Relaxed structures from a DFT study of these cases:
- H2 adsorbed on amorphous Al2O3 with 7.2 OH per nm², carrying the product of O-H* + Ru(C6H6)(chd) → O-Ru(C6H6)(chd·H)*
- the reaction Ru(C6H6)(chd·H)* + H2 → RuH(C6H6)* + chd·H2 on amorphous Al2O3 with 7.2 OH per nm², carrying the product of O-H* + Ru(C6H6)(chd) → O-Ru(C6H6)(chd·H)*
- the reaction Ru(C6H6)(chd·H)* + H2 → Ru(chd·H)(H2)* + C6H6 (with the co-reactant's H-H bond parted) on amorphous Al2O3 with 7.2 OH per nm², carrying the product of O-H* + Ru(C6H6)(chd) → O-Ru(C6H6)(chd·H)*

They can include metastable forms and reference structures, such as a clean host or a free molecule. Learned potentials proposed many of the starting structures, and made any amorphous part.

A slab (Al36C12H28O61Ru), relaxed in r2SCAN+rVV10 with the first 52 atoms held:
138
Lattice="10.3634 0 0 -0.0736 10.699 0 0 0 30" pbc="T T F"
H 0.559 4.656 6
H 9.607 0.713 6.198
H 5.632 10.403 6.731
O 0.467 5.129 6.828
O 9.748 10.666 6.761
H 9.216 6.821 7.071
O 5.081 10.394 7.52
H 5.85 3.325 7.611
H 1.074 0.032 7.696
O 8.667 6.339 7.703
O 9.895 2.857 7.856
O 7.309 9.059 7.923
O 7.394 1.112 8.008
O 5.21 2.731 8.013
O 2.407 3.369 8.13
Al 9.449 4.684 8.081
Al 1.776 5.05 8.104
O 2.843 6.349 8.106
Al 8.641 10.293 8.097
O 1.708 0.529 8.281
Al 1.059 2.227 8.485
Al 5.694 1.061 8.626
O 7.882 4.029 8.639
O 9.609 8.793 8.656
Al 8.473 2.212 8.85
Al 5.698 9.097 8.78
Al 8.071 7.672 8.858
O 3.776 9.044 9.201
Al 3.864 3.176 9.336
O 0.419 4.942 9.326
O 9.387 0.712 9.424
Al 3.141 7.388 9.432
O 4.031 1.361 9.509
O 6.329 7.542 9.528
Al 2.936 10.63 9.5
O 5.972 10.427 9.972
Al 6.879 4.149 10.114
O 0.801 2.328 10.245
O 5.134 4.168 10.174
Al 10.305 8.272 10.16
O 1.593 7.613 10.329
O 9.011 7.104 10.36
O 7.605 2.534 10.503
O 2.728 4.054 10.619
Al 0.226 0.58 10.739
O 4.096 6.629 10.674
Al 0.954 4.024 10.782
O 1.936 10.629 10.955
O 7.274 5.504 11.122
Al 5.875 6.843 11.183
O 9.971 9.604 11.252
Al 4.009 4.947 11.604
Al 8.885 5.938 11.691
Al 5.957 10.147 11.664
O 10.058 4.559 11.968
Al 8.079 1.782 12.055
Al 1.95 7.259 12.066
O 9.827 1.388 12.213
O 6.33 8.409 12.176
O 7.272 0.319 12.442
O 4.459 10.598 12.523
O 2.443 5.638 12.553
O 5.23 5.941 12.616
O 0.231 7.453 12.696
O 4.483 3.55 12.788
Al 2.583 10.371 12.758
Al 10.043 9.17 12.9
O 2.719 8.497 13.014
O 7.579 3.023 13.192
O 2.29 1.444 13.341
O 8.614 5.949 13.506
O 0.865 10.218 13.55
Al 0.428 1.213 13.716
Al 5.977 3.295 13.776
Al 9.7 4.389 13.813
Al 7.005 8.535 13.83
Al 3.462 2.597 13.863
O 8.766 8.69 14.011
Al 5.017 0.116 14.249
Al 2.271 5.364 14.288
Al 5.11 6.143 14.31
O 0.295 2.931 14.377
Al 9.946 7.074 14.456
O 5.025 1.881 14.558
O 0.551 5.543 14.558
H 1.218 3.261 14.715
O 6.463 9.996 14.746
O 2.629 3.769 14.849
O 6.477 7.148 14.784
O 9.417 0.917 14.94
O 6.025 4.705 14.91
O 3.473 6.583 14.863
Al 2.809 8.376 14.898
O 3.539 10.006 14.854
Al 7.618 5.641 15.051
O 0.972 8.061 15.234
O 8.632 4.156 15.308
Al 7.977 10.643 15.501
Al 9.074 2.505 15.818
O 8.833 6.754 15.946
H 0.763 8.391 16.119
O 7.507 1.537 16.268
H 6.604 1.863 16.296
H 8.515 7.618 16.289
H 1.717 10.385 16.498
H 1.085 5.731 16.7
O 8.405 9.445 16.717
O 3.119 8.419 16.761
H 3.538 9.281 16.83
H 3.411 1.349 17.109
O 9.941 2.575 17.316
H 3.49 5.388 17.298
H 0.901 0.869 17.419
C 1.682 0.106 17.5
H 0.03 3.394 17.521
H 8.185 9.672 17.621
C 1.432 5.931 17.706
H 4.605 10.094 17.834
C 2.977 0.796 17.946
C 2.799 5.714 18.066
H 9.848 6.569 18.36
C 1.136 9.796 18.521
Ru 2.236 7.872 18.563
H 0.059 9.666 18.59
C 3.95 10.566 18.579
H 2.701 1.533 18.707
C 0.516 6.416 18.652
H 4.713 0.471 19.181
C 3.265 6.009 19.348
C 3.306 9.554 19.506
H 4.304 5.858 19.609
C 1.897 9.609 19.708
C 0.981 6.764 19.944
C 2.358 6.607 20.275
H 3.912 9.242 20.353
H 0.303 7.205 20.664
H 1.442 9.371 20.664
H 2.711 6.925 21.25

A slab (Al36C6H24O61Ru), relaxed in r2SCAN+rVV10 with the first 52 atoms held:
128
Lattice="10.3634 0 0 -0.0736 10.699 0 0 0 30" pbc="T T F"
H 0.559 4.656 6
H 9.607 0.713 6.198
H 5.632 10.403 6.731
O 0.467 5.129 6.828
O 9.748 10.666 6.761
H 9.216 6.821 7.071
O 5.081 10.394 7.52
H 5.85 3.325 7.611
H 1.074 0.032 7.696
O 8.667 6.339 7.703
O 9.895 2.857 7.856
O 7.309 9.059 7.923
O 7.394 1.112 8.008
O 5.21 2.731 8.013
O 2.407 3.369 8.13
Al 9.449 4.684 8.081
Al 1.776 5.05 8.104
O 2.843 6.349 8.106
Al 8.641 10.293 8.097
O 1.708 0.529 8.281
Al 1.059 2.227 8.485
Al 5.694 1.061 8.626
O 7.882 4.029 8.639
O 9.609 8.793 8.656
Al 8.473 2.212 8.85
Al 5.698 9.097 8.78
Al 8.071 7.672 8.858
O 3.776 9.044 9.201
Al 3.864 3.176 9.336
O 0.419 4.942 9.326
O 9.387 0.712 9.424
Al 3.141 7.388 9.432
O 4.031 1.361 9.509
O 6.329 7.542 9.528
Al 2.936 10.63 9.5
O 5.972 10.427 9.972
Al 6.879 4.149 10.114
O 0.801 2.328 10.245
O 5.134 4.168 10.174
Al 10.305 8.272 10.16
O 1.593 7.613 10.329
O 9.011 7.104 10.36
O 7.605 2.534 10.503
O 2.728 4.054 10.619
Al 0.226 0.58 10.739
O 4.096 6.629 10.674
Al 0.954 4.024 10.782
O 1.936 10.629 10.955
O 7.274 5.504 11.122
Al 5.875 6.843 11.183
O 9.971 9.604 11.252
Al 4.009 4.947 11.604
Al 8.879 5.937 11.698
Al 5.96 10.135 11.666
O 10.083 4.583 11.986
Al 8.061 1.756 12.056
Al 1.944 7.261 12.072
O 9.822 1.374 12.216
O 6.314 8.4 12.186
O 7.339 0.238 12.412
O 4.472 10.613 12.534
O 2.436 5.64 12.56
O 5.24 5.925 12.596
O 0.254 7.496 12.735
O 4.456 3.561 12.808
Al 2.598 10.363 12.788
Al 9.975 9.179 12.874
O 2.748 8.493 13.003
O 7.508 2.943 13.204
O 2.238 1.424 13.328
O 8.641 5.978 13.505
O 0.802 10.19 13.624
Al 0.387 1.233 13.73
Al 3.42 2.583 13.84
Al 5.943 3.261 13.823
Al 9.769 4.474 13.847
Al 6.999 8.563 13.841
O 8.761 8.673 14.009
Al 4.979 0.129 14.278
Al 2.282 5.363 14.301
Al 5.145 6.112 14.283
O 0.284 2.958 14.381
Al 9.961 7.148 14.525
O 4.946 1.879 14.566
O 0.591 5.642 14.622
H 1.248 3.273 14.719
O 2.571 3.743 14.828
O 3.517 6.55 14.828
O 6.468 7.158 14.768
O 3.448 10.042 14.806
O 6.429 10.022 14.753
O 6.046 4.701 14.909
Al 2.934 8.346 14.871
H 0.843 9.195 14.886
O 9.383 0.941 14.969
Al 7.629 5.668 15.042
O 8.651 4.205 15.273
O 1.021 8.301 15.313
Al 7.966 0.027 15.558
Al 9.069 2.565 15.791
O 8.813 6.792 15.948
O 7.458 1.666 16.184
H 8.457 7.629 16.315
O 3.263 8.236 16.692
O 8.226 9.509 16.747
H 2.106 10.64 16.673
H 6.748 1.924 16.771
H 1.381 1.47 16.999
H 3.55 7.38 17.015
H 9.101 9.526 17.155
O 9.899 2.656 17.306
C 1.816 0.615 17.518
Ru 1.466 8.859 17.526
H 10.157 3.534 17.588
H 3.785 1.476 17.726
H -0.02 8.457 17.775
H 1.251 7.411 18.075
H 10.106 0.312 18.276
H 4.269 9.927 18.268
C 0.683 10.634 18.325
C 3.05 0.964 18.351
C 3.564 10.392 18.963
H 2.743 1.662 19.134
C 2.478 9.393 19.315
C 1.116 9.786 19.386
H 2.788 8.566 19.947
H 4.13 10.627 19.871
H 0.404 9.333 20.064
